DFT (r2SCAN) gives W2Ir9Ni [P4/mmm, no. 123] a unit-cell parameter a of 3.849 Å and a unit-cell parameter c of 11.48 Å.
DFT (r2SCAN) gives Ga substituting for Sn in Ca2SnO4 [Pbam] (1 in 8) a unit-cell parameter a of 5.750 Å, a b of 9.644 Å, a unit-cell parameter c of 3.262 Å, an average bond length at the dopant site (6 nearest neighbors) of 2.061 Å and an atomic volume change ΔΩ/Ω0 of -0.762 %.
DFT (r2SCAN) gives the Ir_Co defect in Hf5Co2Pt [Fmmm, no. 69] (1 in 8) a unit-cell parameter a of 9.068 Å, a b of 9.781 Å, a unit-cell parameter c of 13.11 Å, an average bond length at the dopant site (9 nearest neighbors) of 2.733 Å and an atomic volume change ΔΩ/Ω0 of 1.153 %.
DFT (r2SCAN) gives the Cu_Cd defect in CdHg3STe3 [R3m, no. 160] (1 in 4) a unit-cell parameter a of 8.974 Å, a unit-cell parameter c of 11.03 Å, an average bond length at the dopant site (4 nearest neighbors) of 2.514 Å and an atomic volume change ΔΩ/Ω0 of -2.430 %.
r2SCAN+D3(BJ) gives the Cl_Se defect (site 3 of 3) in Sb4Se3 [C2/m, no. 12] (1 in 18) a unit-cell parameter a of 7.163 Å, a b of 4.154 Å, a unit-cell parameter c of 26.85 Å, an average bond length at the dopant site (3 nearest neighbors) of 2.974 Å and an atomic volume change ΔΩ/Ω0 of 0.553 %.
DFT (PBEsol) predicts that Ta substituting for Nb in Zr2Nb3Fe [R-3m] (1 in 12) has a unit-cell parameter a of 5.521 Å, a unit-cell parameter c of 12.31 Å, an average bond length at the dopant site (12 nearest neighbors) of 2.907 Å and an atomic volume change ΔΩ/Ω0 of 0.047 %.
DFT (r2SCAN) predicts that Ag substituting for Ru (site 11 of 11) in Ru11Rh3 [P3m1] (9.09% Ag) has a unit-cell parameter a of 2.710 Å, a unit-cell parameter c of 30.40 Å, an average bond length at the dopant site (12 nearest neighbors) of 2.807 Å and an atomic volume change ΔΩ/Ω0 of 1.946 %.
DFT (r2SCAN) predicts that Co substituting for Ru in Ru2Al3 [I4/mmm] (1 in 10) has a unit-cell parameter a of 3.059 Å, a unit-cell parameter c of 14.31 Å, an average bond length at the dopant site (14 nearest neighbors) of 2.748 Å and an atomic volume change ΔΩ/Ω0 of -0.964 %.
r2SCAN+rVV10 gives the Al_Ge defect (site 2 of 6) in Ge8S3Se3Te2 [Cm, no. 8] (1 in 16) a unit-cell parameter a of 9.188 Å, a b of 7.641 Å, a unit-cell parameter c of 10.88 Å, an average bond length at the dopant site (3 nearest neighbors) of 2.586 Å and an atomic volume change ΔΩ/Ω0 of -0.797 %.
DFT (r2SCAN) predicts that MgLaNi2As2 [P-3m1, no. 164] has a unit-cell parameter a of 4.124 Å, a unit-cell parameter c of 7.056 Å, a crystallographic density Dx of 6.876 g/cm³, a mean nearest-neighbour distance of 2.566 Å and a shortest interatomic distance d_min of 2.408 Å.
DFT (r2SCAN) gives CoCuAl [P21/m, no. 11] a unit-cell parameter a of 3.884 Å, a b of 3.129 Å and a unit-cell parameter c of 6.320 Å.
DFT (PBEsol) predicts that Co substituting for Mn in MnFe2Si [Fm-3m] (1 in 8) has a unit-cell parameter a of 5.512 Å, an average bond length at the dopant site (8 nearest neighbors) of 2.393 Å and an atomic volume change ΔΩ/Ω0 of -0.395 %.
DFT (r2SCAN) gives the Ni_Au defect in MnPd9Au2 [P4/mmm, no. 123] (1 in 8) a unit-cell parameter a of 3.925 Å, a unit-cell parameter c of 11.85 Å, an average bond length at the dopant site (12 nearest neighbors) of 2.744 Å and an atomic volume change ΔΩ/Ω0 of -0.701 %.
DFT (r2SCAN) predicts that the Ga_In defect in Ag5In [P-62m, no. 189] (1 in 6) has a unit-cell parameter a of 5.061 Å, a unit-cell parameter c of 4.814 Å, an average bond length at the dopant site (12 nearest neighbors) of 2.895 Å and an atomic volume change ΔΩ/Ω0 of -0.867 %.
hybrid DFT (HSE06) predicts that Si substituting for Ge in thortveitite-type In2Ge2O7 [C2/m] (25% Si) has a unit-cell parameter a of 6.656 Å, a b of 8.797 Å, a unit-cell parameter c of 4.888 Å, an average bond length at the dopant site (4 nearest neighbors) of 1.637 Å and an atomic volume change ΔΩ/Ω0 of -2.098 %.
DFT (r2SCAN) gives NbW5Mo4 [P4/mmm] a unit-cell parameter a of 3.170 Å, a unit-cell parameter c of 15.89 Å, a crystallographic density Dx of 14.51 g/cm³, a mean nearest-neighbour distance of 2.740 Å and a shortest interatomic distance d_min of 2.732 Å.
DFT (PBEsol) gives the Sn_Co defect in Heusler TaCo2Al (1 in 16) a unit-cell parameter a of 5.948 Å, an average bond length at the dopant site (8 nearest neighbors) of 2.718 Å and an atomic volume change ΔΩ/Ω0 of 3.062 %.
DFT (r2SCAN) gives the As_Si defect in Sr3SiO [Pnma, no. 62] (1 in 8) a unit-cell parameter a of 7.127 Å, a b of 10.08 Å, a unit-cell parameter c of 7.115 Å, an average bond length at the dopant site (8 nearest neighbors) of 3.398 Å and an atomic volume change ΔΩ/Ω0 of -0.452 %.
DFT (r2SCAN) gives the Pd_Co defect in Fe2CoSn3 [Cmmm, no. 65] (1 in 6) a unit-cell parameter a of 5.316 Å, a b of 9.233 Å, a unit-cell parameter c of 4.517 Å, an average bond length at the dopant site (10 nearest neighbors) of 2.752 Å and an atomic volume change ΔΩ/Ω0 of 1.252 %.
DFT (r2SCAN) gives LiCdPSe4 [I-4, no. 82] a unit-cell parameter a of 6.272 Å and a unit-cell parameter c of 9.686 Å.
DFT (r2SCAN) predicts that the Cd_Ag defect in φ-AgIn2 (25% Cd) (remark: doubtful: the k-mesh, or the interpolation on it, may be too coarse) has a unit-cell parameter a of 7.009 Å and a unit-cell parameter c of 5.613 Å.
DFT (r2SCAN) gives Bi substituting for Si in Cu2ZnSiS4 [Pmn21] (1 in 4) a unit-cell parameter a of 7.427 Å, a b of 6.496 Å, a unit-cell parameter c of 6.198 Å, an average bond length at the dopant site (4 nearest neighbors) of 2.604 Å and an atomic volume change ΔΩ/Ω0 of 4.333 %.
DFT (r2SCAN) gives Ti2TaMo3 [P3m1] a unit-cell parameter a of 4.575 Å and a unit-cell parameter c of 5.344 Å.
DFT (r2SCAN) predicts that Ru4Al3B2 [P4/mmm, no. 123] has a unit-cell parameter a of 8.483 Å and a unit-cell parameter c of 2.929 Å.